First-principles data

| Crystal | Method | Remark | Result |
|---|---|---|---|
| cubic GaSb(100)/tetragonal InGaSb2(001) [zincblende (100)] stack, lattice match 4 | r²SCAN+rVV10 with dielectric-dependent hybrid r²SCAN band edges | not checked against measurements | hole barrier from the film into the substrate -0.08 eV |
| I-42d MgGeP2(101) on I-42d CuAlSe2(101), fit 2 | r²SCAN+rVV10 with HSE06 band edges | this method missed its lab check | hole barrier from the film into the substrate -0.07 eV; electron barrier from the substrate into the film -0.29 eV |
| R-3m GeSb2Te4(0001) on Cmc21 Rb2S3(110) | r²SCAN+rVV10 with HSE06 band edges | this method missed its lab check | hole barrier from the film into the substrate 0.30 eV; electron barrier from the substrate into the film -1.97 eV |
| hexagonal CaP(10-10)/rhombohedral GeSb2Te4(0001) stack | r²SCAN+rVV10 with HSE06 band edges | this method missed its lab check | hole barrier from the film into the substrate 0.19 eV; electron barrier from the substrate into the film 1.09 eV |